{"compound": "fluorine-doped silicate glass (SiOF) with 7 at% F (Si₃₆F₈O₆₈ supercell)", "system": "reaction Si-O + H2S → Si-SH + H-O of one molecule with one Si-O bond, at one 1.59 Å bond picked as typical, with the attacked Si bonded to 1 F and 3 O, and the leaving O to 2 Si at an angle of 153° to the bond", "method": "rev-vdW-DF2 on r2SCAN+rVV10 geometries", "remark": "the same calculation in r2SCAN+rVV10 missed its lab check on reaction energies; the glass is a bond-switching model; the attacked bond doesn't fully break", "reaction energy relative to the gas-phase molecule and the pristine glass (negative = exothermic) [eV]": 1.17}
{"compound": "the reaction SiCl3N(CH3)2* → N(CH3)2* + SiCl3* on Ni/Si-terminated NiSi(010) (axes b < a < c)", "method": "optB88-vdW//rev-vdW-DF2", "remark": "not checked against measurements", "reaction energy relative to isolated adsorbed species, without coadsorbate interactions [eV]": -0.93}
{"compound": "amorphous SiO2 with 4.1 OH per nm²", "system": "reaction O-H* + O-Pd(hfac)* → (O)2Pd* + Hhfac (later ligand exchange; following O-H* + Pd(hfac)2 → O-Pd(hfac)* + Hhfac; the grafted Pd is bonded to one O and one OH of the surface), 1.45 nm² cell", "method": "RPBE//r2SCAN+rVV10", "remark": "not checked against measurements; may be largely strain; one patch of a glass that a learned potential made", "reaction energy to the separated products [eV]": 2.09, "surface reaction energy before desorption of the gaseous product [eV]": 1.58, "desorption energy E_des of the gaseous product [eV]": 0.52}
{"compound": "amorphous SiC:H dielectric whose H atomic fraction is 42% (represented by Si₄₀C₄₄H₆₀)", "system": "reaction Si-Si + H2S → Si-SH + H-Si of one molecule with one Si-Si bond, at a representative 2.39 Å Si–Si bond, attacked Si coordinated by 1 H, 2 C and 1 Si, leaving Si by 2 C and 2 Si at 95°, 115° and 130° to the bond", "method": "r2SCAN+rVV10", "remark": "this method missed its lab check on reaction energies; the glass is a bond-switching model", "reaction energy relative to the gas-phase molecule and the pristine glass (negative = exothermic) [eV]": 1.26}
{"compound": "the reaction Ir(CH2CHCHCH2)(Cp)* + O* → Ir(CH2CHCHCH2)* + cyclo[CH(O)CHCHCHCH]* on Ir(100)", "method": "rev-vdW-DF2", "remark": "this method puts whole depositions too far uphill", "reaction energy relative to isolated adsorbed species, without coadsorbate interactions [eV]": -3.67}
{"compound": "H-passivated InN(0001), except at the reaction site", "system": "reaction GaCl(g) + NH2* → NH(GaHCl)* (insertion in a surface bond) at a surface In atom, 3/4 ML H, with an H-terminated In neighbour, 1.30 nm² supercell", "method": "rev-vdW-DF2//r2SCAN+rVV10", "remark": "not checked against measurements; other bonds change too; the surface rearranged as it relaxed", "energy of the product relative to the separated reactants [eV]": -0.70}
{"compound": "SiH₃CH₃(ads) → SiH₂CH₃(ads) + H(ads) on TiSi₂(111) (C54 phase, Si termination, Si precoverage 8.8 nm⁻²)", "system": "slab cell with a surface area of 1.36 nm²", "method": "optB88-vdW//rev-vdW-DF2", "remark": "not checked against measurements", "reaction energy relative to isolated adsorbed species, without coadsorbate interactions [eV]": -0.53}
{"compound": "otherwise H-covered Al0.5Ga0.5N(0001)", "system": "reaction CH3* + H* → CH4(g) (recombinative desorption) at two neighbouring top atoms (Ga-CH3 and Ga-H), H on three top atoms in four, 1.02 nm² cell", "method": "rev-vdW-DF2//r2SCAN+rVV10", "remark": "not checked against measurements; one random arrangement of the alloy", "reaction energy to the separated products [eV]": 1.97, "surface reaction energy before desorption of the gaseous product [eV]": 1.76, "desorption energy E_des of the gaseous product [eV]": 0.21}
{"compound": "As₂Se₃ glass", "system": "reaction As-Se + NH3 → As-NH2 + H-Se of one molecule with one As-Se bond, at a typical As–Se–As linkage of 94°, breaking bond 2.41 Å, target As bonded to 3 Se, leaving Se to 2 As", "method": "rev-vdW-DF2 on r2SCAN+rVV10 geometries", "remark": "the same calculation in r2SCAN+rVV10 missed its lab check on reaction energies; a learned potential made the glass", "reaction energy relative to the gas-phase molecule and the pristine glass (negative = exothermic) [eV]": 1.16}
{"compound": "scission of surface-bound CH₃CH into surface-bound CH₃ and CH on Rh(100)", "method": "rev-vdW-DF2", "remark": "not checked against measurements", "reaction energy relative to isolated adsorbed species, without coadsorbate interactions [eV]": -0.47}
{"compound": "GaN(0001) at θ(F) = 0.75 ML with respect to top-layer Ga", "system": "ligand transfer F* + SiCl4 → Cl* + SiFCl3, which hands Cl to a top Ga atom (originally bonded to 3 N and 3 F), 1.40 nm² slab cell", "method": "rev-vdW-DF2//r2SCAN+rVV10", "remark": "not checked against measurements; other bonds change too; the polar slab has an unscreened field", "ΔE_rxn (separated reactants → separated products) [eV]": -0.76, "reaction energy before product desorption, relative to the separated reactants [eV]": -1.41, "desorption energy (E_des) of the gas-phase product [eV]": 0.66}
{"compound": "hydroxylated monoclinic HfO2(-111), with 2.3 terminal OH, 2.3 bridging OH and 2.3 H2O per nm²", "system": "reaction O-H* + Hf(NEtMe)4 → O-Hf(NEtMe)3* + HNEtMe (first ligand exchange), 1.31 nm² cell", "method": "r2SCAN+rVV10", "remark": "not checked against measurements; other bonds change too", "ΔE_rxn (separated reactants → separated products) [eV]": -0.80, "desorption energy E_des of the gaseous product [eV]": 0.90}